First-principles data

We ran r2SCAN meta-GGA on (22-41)[1-100] symmetric tilt grain boundary in hcp Zr (remark: not checked against measurements; r2SCAN puts another bulk phase lower; may depend on the cell's size; the boundary is a wide layer) and found that its W_sep (work of separation) is 3.04 J m-2. When an O atom (bonded to O of the surface; accepting 2 H bonds from O) of adsorbed atomic O on (0001)-oriented α-Al2O3 with its surface hydroxylated to 15.3 bridging OH per nm² (adsorbed at an areal density of 0.73/nm²) is calculated with PBEsol ΔSCF on r²SCAN+rVV10 geometries (remark: less sure, as electrons probably drifted into a level that the hole pulls down), the O 1s core-level binding energy (CLBE, from the surface's pre-adsorption vacuum level, aligned to one measured peak) is 535.08 eV and the O 1s chemical shift referenced to the substrate's own O 1s line is 0.74 eV. When an O atom (bonded to 3 Ga at 1.83 to 1.90 Å) in amorphous In-Ga oxide (In:Ga = 1:5) (defect-free, quenched sample 2) is calculated with HSE06 on r²SCAN geometries (remark: such values missed their lab check; a learned potential made the glass), the ¹⁷O QCC (C_Q) is 5.83 MHz. When O interstitial in amorphous In-Zn-O (In:Zn = 2:1) (site where it relaxes to a peroxide ion in the 0 charge state, with one O coordinated to In at 2.11 and 2.23 Å and the other to Zn at 1.97 Å and In at 2.20 Å) is calculated with HISS (remark: a learned potential made the glass; not checked against measurements, and a related check on crystals missed; one site in one model), the charge-state transition level (0/-2) under the CBM is 0.69 eV and the charge-state transition level (0/-2) referenced to the VBM is 2.17 eV. When a Zn atom (neighbours O at 1.93, 2.04 and 2.08 Å; H at 1.58 Å; nearest metal Ga at 2.92 Å; 1.58 Å from the defect) at an O vacancy holding one H (charge -1; as H on metal; the missing O was bonded to 2 Ga and 1 Zn; nearest metals Zn at 1.9 Å, Ga at 2.0 Å, Ga at 2.7 Å, Ga at 3.2 Å and In at 3.4 Å) in amorphous mixed oxide of indium, gallium and zinc in the atomic proportions 1:3:2 is calculated with r²SCAN ΔSCF (remark: not checked against measurements; a learned potential made the glass; metals trap two of the electrons, and in HSE06 such forms are almost never as stable as charge +1; without the cell's charged background, about 0.2 eV higher per unit of positive charge), the Zn 2p XPS binding energy shift vs. the mean over Zn atoms in the defect-free film is 0.07 eV. When NbVP [#62] (relaxed using the r2SCAN functional, b the shortest axis and c the longest) is calculated with HSE06 + Boltzmann transport with a constant mean free path (remark: not checked against measurements), the transverse ordinary magnetoresistance Δρ/ρ_0 (three-axis mean, B × mean free path = 100 T·nm) is 2.6 %, the transverse ordinary magnetoresistance Δρ/ρ_0 (three-axis mean, B × mean free path = 1000 T·nm) is 56 %, the longitudinal orbital magnetoresistance Δρ/ρ at Bℓ = 100 T nm, averaged over three axes is 1.4 % and the longitudinal orbital magnetoresistance Δρ/ρ at Bℓ = 1000 T nm, averaged over three axes is 27 %. When the transition state of the gas-phase protolysis SnCl4 + N2H4 → Sn(NH2NH)Cl3 + HCl (singlet path) is calculated with ωB97X-D3(BJ), the abs(ν_imag) is 253 cm⁻¹ and the Hirshfeld fragment charge (first reactant) is -0.13 e. When the second intermediate in the aqueous cleavage of the Si-N bond of Si(OSiH3)(NH2)2-NHSiH3 (a cluster model of silicon oxynitride) by water (helped by H3PO4) (3 further explicit waters, etchant at 1 mol/L, associative path; at this point: adduct) is calculated with ωB97M-V/SMD//B3LYP-D4, the Wiberg bond order between the central Si and the leaving N is 0.81, the q_IAO(central Si) is 1.80 e and the partial charge on the leaving nitrogen from intrinsic atomic orbital analysis is -1.17 e. When a recoiling Si atom in Si [Fd-3m] (bonded to 4 Si, 144-atom cell at 0 K, kicked along [0.33 0.32 1], 30° from pointing at a bonded neighbour, on a line that passes 1.2 Å from the Si atom 2.0 Å ahead, one trajectory after a recoil of 24.8 eV) is calculated with r²SCAN molecular dynamics (remark: from the last frame, without relaxing), the residual Si vacancy count is 1, the residual misplaced atom count (interstitial, shifted or anti-site) is 1, the number of replacement atoms (excluding antisites) is 2 and the distance between the initial and final positions of the primary knock-on atom (PKA) is 5.2 Å. When the step in which adsorbed CHCHCHCHC(C)O and adsorbed O react to give adsorbed CCHCHCHC(C)O and adsorbed OH on Ir(211) is calculated with optB88-vdW//rev-vdW-DF2 (remark: the same calculation in rev-vdW-DF2 missed its lab check; a much lower path may exist), the E_act vs. separately adsorbed reactants is 1.96 eV. When the gas-phase reaction Al(CH3)3 + cyclo[OSiH2OSiH2] → Al(OSiH2OSiH2CH3)(CH3)2 (second reactant: a molecular model of a siloxane ring of two Si; surface modeled: silica) is calculated with ωB97X-D3(BJ), the activation entropy ΔS‡ at 298 K and 1 bar for the singlet pathway from isolated reactants is -175.7 J/(mol K) and the zero-point vibrational energy contribution to the enthalpy of activation from separated reactants along the singlet path is 9.6 kJ/mol. We ran DD-PBE0 on self-trapped holes (a peroxide at charge +2) in amorphous In-Ga-Zn oxide (In:Ga:Zn = 2:3:1) (on atoms within a few Å of an O site at the top of the valence band, originally bonded to Ga at 1.79 Å, In at 2.06 Å, Fermi level at the conduction band minimum, against the perfect film) (remark: a learned potential made the glass; not checked against measurements, and a related check on crystals missed; one site in one model) and found that its E_form, charge state +2 is 3.76 eV. When Sr2Pt2Cd [#71] (relaxed using the r2SCAN functional, a the shortest axis and c the longest) is calculated with DFT (PBEsol), the ρ₀λ product along a (constant mean free path approximation) is 13.3 ×10⁻¹⁶ Ω m², the ρ₀λ product along b (constant mean free path approximation) is 14.5 ×10⁻¹⁶ Ω m², the product of bulk resistivity and electron mean free path for current along c, with constant mean free path is 23.9 ×10⁻¹⁶ Ω m² and the constant-mean-free-path ρλ (harmonic mean over the three principal axes) is 16.2 ×10⁻¹⁶ Ω m². We ran LAK on r²SCAN geometries on an O atom (bonded to 1 Ga and 2 Zn; 2.15 Å from the defect) at an O vacancy holding two H (charge +2; as one H on metal and a hydroxyl; the missing O was bonded to 2 In, 1 Ga and 1 Zn; nearest metals Ga at 1.9 Å, Zn at 2.1 Å, In at 2.3 Å, In at 2.5 Å and Zn at 3.3 Å) in amorphous InGaZnO4 (cooled at 3 K/ps) (remark: such values missed their lab check; a learned potential made the glass) and found that its ¹⁷O QCC (C_Q) is 4.48 MHz. When a free-standing (110) film of 13 cation layers cut from anatase (I41/amd) TiO2 (bare) is calculated with HSE06 on r²SCAN+rVV10 geometries (remark: not checked against measurements; these methods wrongly put other TiO2 phases below rutile), the formation energy from the bulk rutile polymorph (P42/mnm) is 211.4 meV per cation and the parent-crystal energy referenced to the bulk P42/mnm rutile phase is -91.7 meV per cation. We ran HSE06 hybrid DFT on Cu on Ge's site in rutile GeO2 [P42/mnm] (remark: this charge state isn't settled) and found that its r_min(Cu–O), charge state q = +1 is 1.93 Å, its magnitude of the Cu displacement from its lattice site for defect charge +1 is 0.00 Å, its r_min(Cu–O), charge state q = 0 is 1.90 Å, its magnitude of the Cu displacement from its lattice site for defect charge 0 is 0.05 Å, its r_min(Cu–O), charge state q = -1 is 1.94 Å and its magnitude of the Cu displacement from its lattice site for defect charge -1 is 0.00 Å. When Ca-substituted wurtzite ZnO (25% cation-site substitution) ((0001) film, equibiaxial strain -1%, one SQS realization, cell contents Zn36Ca12O48) is calculated with DFT-LDA (remark: not checked against measurements), the clamped static relative permittivity perpendicular to the c axis is 8.49 and the static dielectric constant along c at fixed strain is 9.95. When a substitutional C impurity at the N site (C_N) in β-Si3N4 (charge 0, spin 1/2, on the N site with 3 Si at a mean 1.73 Å, about C3h symmetry, nucleus: N with 3 Si at 1.73 to 1.74 Å, 2.88 Å from the atom with the most spin, mean of 6 alike) is calculated with HSE06 hybrid DFT, the principal component of A(¹⁴N) with the smallest absolute value is 1.39 MHz, the intermediate-magnitude principal value of the ¹⁴N hyperfine tensor is 1.43 MHz, the principal ¹⁴N hyperfine coupling constant of largest magnitude is 3.89 MHz and the core spin-polarisation contribution to the ¹⁴N Fermi contact term is -0.61 MHz. When interstitially incorporated La in amorphous Ru50Ta50 (relaxed from the largest voids, site-averaged) is calculated with r2SCAN meta-GGA (remark: this method missed its lab check; a learned potential made the glass; other atoms move most in some hops; single hops understate the barrier to diffusion), the energy barrier of the most facile single hop is 1.87 eV. We ran RPBE on a 2-atom Ir cluster on Mo(110) (unreacted with the surface) (remark: the same calculation in r2SCAN+rVV10 missed its lab check) and found that its energy of the heaped or upright form less the flat-lying form is 3.79 eV. We ran r²SCAN+rVV10 on wurtzite AlN with La on 25% of the cation sites (stress-free, one quasi-random Al36La12N48 cell) and found that its ECN of Al is 3.9, its average bond length l_av of Al is 1.923 Å, its ECN of La is 4.1, its average bond length l_av of La is 2.367 Å, its ECN of N is 3.2 and its average bond length l_av of N is 1.938 Å. When the gas-phase electron-impact dissociative ionization e + MoBr2(CO)3 → MoBr(CO)3⁺ + Br + 2e is calculated with r²SCAN-D4//ωB97X-D3(BJ) (remark: not checked against measurements; a ground state's spin is unsure), the thermochemical reaction threshold ΔE(0 K) is 11.09 eV. We ran HSE06-D3(BJ)//r²SCAN+rVV10 with a CCSD(T) cluster correction on the etch step (*O)SiF3 + COF2(g) → *OCOF + SiF4(g) (COF2 breaking the last Si-O back bond; once the site has reacted with 2 HF) on α-cristobalite SiO2(101) with a surface fluorine density of 4.9 nm⁻² (1.63 nm² supercell) (remark: not checked against measurements; a better way to the gas may need less) and found that its energy required to desorb the volatile reaction product is 0.26 eV. When a two-atom system of uncharged Ga and Ta in free space (lowest-energy electronic solution found, head-on encounter, energy as E_CM) is calculated with scalar-relativistic r²SCAN (remark: not checked against measurements), the distance of closest approach at 300 eV is 0.878 Å, the distance of closest approach at 1000 eV is 0.658 Å and the distance of closest approach at 3000 eV is 0.4829 Å. We ran B3LYP-D4/C-PCM on the second transition state in the aqueous cleavage of the Sn-O bond of Sn(OH)3-OIn(OH)2(H2O) (a cluster model of an oxide of In, Ga, Zn or Sn, such as IGZO or ITO) by HCl (3 further explicit waters, etchant at 1 mol/L, its parts already together, a path on which the metal first binds the new group; at this point: Sn-O breaks) and found that its tin–oxygen separation along the bond to the leaving group is 3.382 Å and its magnitude of the unstable-mode frequency is 40 cm⁻¹. When MoO adsorbed on the Si-terminated (10-11) surface of hexagonal MoSi2 is calculated with rev-vdW-DF2 (remark: this method missed its lab check), the formation energy w.r.t. Mo(s) + H2O(g) + H2(g) is -0.40 eV. We ran B2GP-PLYP-D3(BJ)//ωB97X-D3(BJ) on the gas-phase ion-pair formation e⁻ + Ti(NCO)(OMe)3 → Ti(NCO)(OMe)2⁺ + OCH3⁻ + e⁻ (remark: not checked against measurements) and found that its thermochemical reaction threshold ΔE(0 K) is 9.72 eV. We ran CCSD(T)//ωB97X-D3(BJ) on the gas-phase reaction between SiHCl3 and SiH3 yielding SiHCl2 and SiH3Cl by abstraction (remark: the same calculation in ωB97M-V missed its lab check on activation energies) and found that its 298 K activation enthalpy for the doublet channel measured from the separated-reactant asymptote is 87.6 kJ/mol. When the gas-phase dissociation TMCTS → C3H13O4Si4 (SMILES C[SiH]1O[SiH]O[SiH](C)O[SiH](C)O1) + CH3 (parent molecule: 2,4,6,8-tetramethylcyclotetrasiloxane) is calculated with B2GP-PLYP-D3(BJ)//ωB97X-D3(BJ) (remark: not checked against measurements), the bond dissociation energy at 0 K is 3.96 eV. We ran r2SCAN meta-GGA on wurtzite GaN alloyed with Ca and Nb at 33.3% and 16.7% of the cation sites, respectively (zero external stress, random alloy modelled by one Ga24Ca16Nb8N48 SQS, no domain walls) (remark: the same calculation in r2SCAN+rVV10 missed its lab check; uncertain, as one strain is very soft; functionals disagree widely) and found that its d33 piezoelectric coefficient is 12.4 pm/V. When Sb replacing Ge at a full screw dislocation in Ge [#227] (Burgers vector 1/2⟨110⟩, line along ⟨110⟩, core structure: glide set, reconstructed with a double period, one defect per 16.1 Å of line) is calculated with HSE06 on r²SCAN geometries (remark: the same calculation in r2SCAN missed its lab check in Si; an electronic state is unsure), the E_b to the dislocation (E_b > 0 attractive), E_F − E_VBM = 0.17 eV is 0.23 eV and the E_b to the dislocation (E_b > 0 attractive), E_F − E_VBM = 0.42 eV is 0.23 eV. We ran rev-vdW-DF2//r²SCAN+rVV10 on the ligand transfer F* + AlCl2(CH3) → Cl* + AlFCl(CH3), which hands Cl to a top Ga atom (originally bonded to 3 F and 2 O) on fluorinated β-Ga2O3(010), with 11.6 F per nm² (1.37 nm² cell) (remark: not checked against measurements; the surface is metastable, as it has a lower form) and found that its adsorption energy E_ads prior to reaction, with negative values for exothermic adsorption is -2.24 eV, its reaction energy from the separated reactants to the separated products is -0.64 eV, its reaction energy from the separated reactants to the adsorbed products, before desorption is -2.16 eV and its desorption energy of the gaseous reaction product is 1.51 eV.